{"formula": "MgPbF6", "sg": "Fm-3m", "xc": "DD-RSH-CAM", "calculated bandgap [eV]": 9.7}
{"formula": "MnP-type NiSi", "sg": "Pnma", "xc": "PBEsol", "electron-phonon coupling strength λ": 0.203, "electronic mean free path ℓ at 300 K [nm]": 15.67}
{"formula": "LuRhF6", "sg": "R-3", "xc": "PBEsol", "shear modulus (VRH average) [GPa]": 21.20, "Young's modulus E in the Hill approximation [GPa]": 41.25, "C11 [GPa]": 36.65, "C12 [GPa]": -17.11, "C13 [GPa]": 13.94}
{"formula": "VW2CN2", "sg": "C2", "case": "at 10 GPa", "xc": "PBEsol", "N(E) within ~0.2 eV of EF [states/eV per atom]": 0.334}
{"formula": "cubic perovskite BaCrO3", "sg": "Pm-3m, no. 221", "xc": "r2SCAN+SOC", "remark": "not the ground state", "calculated bandgap [eV]": 0.0}
{"formula": "tetragonal LuNbSi", "sg": "P4/nmm, no. 129", "xc": "HISS", "volume per atom [Å³ per atom]": 20}
{"formula": "hexagonal CsAlSi", "sg": "P-6m2, no. 187", "case": "in the unit cell of RbAlSi", "xc": "rSCAN", "calculated bandgap [eV]": 0.2}
{"formula": "tetragonal Ta2CuAs4", "sg": "P-4m2, no. 115", "xc": "PBEsol", "volume per atom [Å³ per atom]": 17}
{"formula": "monoclinic In2Te", "sg": "C2/m, no. 12", "case": "(001) in-plane biaxial strain of -4.5%", "xc": "r²SCAN", "remark": "without LO-TO splitting", "top zone-centre optical mode [cm^-1]": 142}
{"formula": "orthorhombic Cl", "sg": "Cmce, no. 64", "case": "P = 4 GPa", "xc": "HSE06+BSE", "binding energy of the lowest Q = 0 exciton [eV]": 1.917, "lowest bright exciton energy [eV]": 3.584}
{"formula": "monoclinic NbV2Zn3", "sg": "C2/m, no. 12", "case": "in the unit cell of NbV2Al3", "xc": "r²SCAN", "N(E) within ~0.2 eV of EF [states/eV per atom]": 0.718}
{"formula": "tetragonal CaWS4", "sg": "I4_1/a, no. 88", "xc": "r²SCAN", "electron effective mass m* [m0]": 0.87}